Compound & Symmetry & Case & Theory & Remark & Result \\
\hline
YCoRuGe$_{2}$ & No. 119 & (100) face, 10.1 Å film & HSE06 & doubtful: it includes the strain energy of another functional's geometry & surface energy γ 2.1 J/m^2 \\
ordered Ge$_{0.25}$Si$_{0.75}$ & No. 59 & (001) face, 21.9 Å film, hydrogen-capped & PBEsol & - & CBM depth below vacuum 4.0 eV \\
TiRh2Sn & I4/mmm & (100) surface, 8.2 Å film & r2SCAN & - & theoretical electronic band gap 0.0 eV \\
MgZr3Rh4 & R-3m & (11-20) surface, 9.1 Å film & r2SCAN & - & theoretical electronic band gap 0.0 eV \\